transition-state theory with Eckart tunneling on PBE0-D3(BJ)//ωB97X-D3(BJ) run on reaction of TaF5 with SiHCl3 to form Ta(SiCl3)F4 and HF in the gas phase (remark: not checked against measurements) finished: common logarithm of the high-pressure limiting rate coefficient in cm³ molecule⁻¹ s⁻¹ at 100 °C = -37.8, common logarithm of the high-pressure limiting rate coefficient in cm³ molecule⁻¹ s⁻¹ at 200 °C = -32.9, common logarithm of the high-pressure limiting rate coefficient in cm³ molecule⁻¹ s⁻¹ at 300 °C = -29.7, common logarithm of the high-pressure limiting rate coefficient in cm³ molecule⁻¹ s⁻¹ at 400 °C = -27.5
transition-state theory with Eckart tunneling on PBE0-D3(BJ)//ωB97X-D3(BJ) run on gas-phase addition pathway from WOCl4 + BCl3 to W(BCl2O)Cl5 (remark: not checked against measurements; may be far slower at low pressure) finished: common logarithm of the high-pressure limiting rate coefficient in cm³ molecule⁻¹ s⁻¹ at 100 °C = -21.9, common logarithm of the high-pressure limiting rate coefficient in cm³ molecule⁻¹ s⁻¹ at 200 °C = -20.4, common logarithm of the high-pressure limiting rate coefficient in cm³ molecule⁻¹ s⁻¹ at 300 °C = -19.4, common logarithm of the high-pressure limiting rate coefficient in cm³ molecule⁻¹ s⁻¹ at 400 °C = -18.7
transition-state theory with Eckart tunneling on ωB97M-V//ωB97X-D3(BJ) run on gas-phase reaction MoOF4 + C6H5OH → MoO(OC6H5)F3 + HF, second reactant: a molecular model of a phenolic hydroxyl; surface modeled: an oxidised carbon mask, or a resist (remark: not checked against measurements) finished: common logarithm of the high-pressure limiting rate coefficient in cm³ molecule⁻¹ s⁻¹ at 100 °C = -18.0, common logarithm of the high-pressure limiting rate coefficient in cm³ molecule⁻¹ s⁻¹ at 200 °C = -17.4, common logarithm of the high-pressure limiting rate coefficient in cm³ molecule⁻¹ s⁻¹ at 300 °C = -17.0, common logarithm of the high-pressure limiting rate coefficient in cm³ molecule⁻¹ s⁻¹ at 400 °C = -16.7
transition-state theory with Eckart tunneling on PBE0-D3(BJ)//ωB97X-D3(BJ) run on metathesis reaction ZnCl2 + Si2H6 → ZnHCl + SiH3SiH2Cl in the gas phase (remark: not checked against measurements) finished: common logarithm of the high-pressure limiting rate coefficient in cm³ molecule⁻¹ s⁻¹ at 100 °C = -25.0, common logarithm of the high-pressure limiting rate coefficient in cm³ molecule⁻¹ s⁻¹ at 200 °C = -22.5, common logarithm of the high-pressure limiting rate coefficient in cm³ molecule⁻¹ s⁻¹ at 300 °C = -20.9, common logarithm of the high-pressure limiting rate coefficient in cm³ molecule⁻¹ s⁻¹ at 400 °C = -19.7
transition-state theory with Eckart tunneling on r2SCAN-D4//ωB97X-D3(BJ) run on the gas-phase ligand exchange Si(CH3)3(N(CH3)2) + BH3 → SiH(CH3)2(N(CH3)2) + BH2CH3 (remark: not checked against measurements) finished: common logarithm of the high-pressure limiting rate coefficient in cm³ molecule⁻¹ s⁻¹ at 100 °C = -18.9, common logarithm of the high-pressure limiting rate coefficient in cm³ molecule⁻¹ s⁻¹ at 200 °C = -18.0, common logarithm of the high-pressure limiting rate coefficient in cm³ molecule⁻¹ s⁻¹ at 300 °C = -17.4, common logarithm of the high-pressure limiting rate coefficient in cm³ molecule⁻¹ s⁻¹ at 400 °C = -16.9
transition-state theory with Eckart tunneling on r2SCAN-D4//ωB97X-D3(BJ) run on metathesis reaction MoOCl3 + SiH2I2 → MoOCl2I + SiH2ClI in the gas phase (remark: not checked against measurements) finished: common logarithm of the high-pressure limiting rate coefficient in cm³ molecule⁻¹ s⁻¹ at 100 °C = -20.2, common logarithm of the high-pressure limiting rate coefficient in cm³ molecule⁻¹ s⁻¹ at 200 °C = -19.3, common logarithm of the high-pressure limiting rate coefficient in cm³ molecule⁻¹ s⁻¹ at 300 °C = -18.7, common logarithm of the high-pressure limiting rate coefficient in cm³ molecule⁻¹ s⁻¹ at 400 °C = -18.3
transition-state theory with Eckart tunneling on r2SCAN-D4//ωB97X-D3(BJ) run on gas-phase reaction RuO4 + Si(NH2)4 → RuO3(NHSi(NH2)3)(OH), second reactant: a molecular model of an amino group; surface modeled: silicon nitride (remark: not checked against measurements; spin-contaminated; part of the path wasn't followed, so the barrier may be higher) finished: common logarithm of the high-pressure limiting rate coefficient in cm³ molecule⁻¹ s⁻¹ at 100 °C = -27.6, common logarithm of the high-pressure limiting rate coefficient in cm³ molecule⁻¹ s⁻¹ at 200 °C = -24.7, common logarithm of the high-pressure limiting rate coefficient in cm³ molecule⁻¹ s⁻¹ at 300 °C = -22.8, common logarithm of the high-pressure limiting rate coefficient in cm³ molecule⁻¹ s⁻¹ at 400 °C = -21.4
transition-state theory with Eckart tunneling on r2SCAN-D4//ωB97X-D3(BJ) run on gas-phase reaction CH3CH2SH + Si(NH2)4 → NH3 + Si(NH2)3(SCH2CH3), second reactant: a molecular model of an amino group; surface modeled: silicon nitride (remark: not checked against measurements; part of the path wasn't followed, so the barrier may be higher) finished: common logarithm of the high-pressure limiting rate coefficient in cm³ molecule⁻¹ s⁻¹ at 100 °C = -25.2, common logarithm of the high-pressure limiting rate coefficient in cm³ molecule⁻¹ s⁻¹ at 200 °C = -23.0, common logarithm of the high-pressure limiting rate coefficient in cm³ molecule⁻¹ s⁻¹ at 300 °C = -21.6, common logarithm of the high-pressure limiting rate coefficient in cm³ molecule⁻¹ s⁻¹ at 400 °C = -20.6